We ran PBEsol+D3 on KHS in P21/m (-1.2% biaxial strain in the (001) plane) and found that its calculated minimum direct energy gap is 3.332 eV. When Sr2TiSnO6 in C2/m is calculated with r2SCAN+D3(BJ)-ATM (remark: without LO-TO splitting), the top zone-centre optical mode is 812 1/cm.